Within r2SCAN+U, monoclinic AuCr(SO$_{4}$)$_{2}$ (C2/m, monoclinic) is found to have a sizes of spin moments (with spin-orbit coupling, Cr) of 2.43 μB.